amorphous HfO₂ surface with an OH density of 6.7 nm⁻², reaction [C2H4S2]H* + Hf(NMe2)4 → [C2H4S2]Hf(NMe2)3* + HNMe2 (Hf(NMe2)4 = tetrakis(dimethylamido)hafnium) at a full inhibitor layer of 1,2-ethanedithiol (bound by ethanedithiol + OH* → C2H5S2* + H2O; 3.3 per nm²), 1.19 nm² cell | r²SCAN+rVV10 (remark: one patch of a glass that a learned potential made) | length of the reacting H–N bond in the transition-state structure: 1.57 Å | length of the reacting Hf–S bond in the transition-state structure: 2.95 Å | length of the reacting S–H bond in the transition-state structure: 1.51 Å | length of the reacting Hf–N bond in the transition-state structure: 2.14 Å